First-principles data

## Co(0001) (clean surface), Cl atom (bonded to 3 Co of the surface) of reacted MoO2Cl2 (split into ClMoO2 (on Co) and Cl (on Co)), surface coverage 1.19 nm⁻²
r2SCAN+rVV10 results
remark: other products may be lower
shortest bond length Cl-Co (to the surface): 2.30 Å
longest bond length Cl-Co (to the surface): 2.37 Å
height above the adsorbate-free surface's top heavy atom: 1.9 Å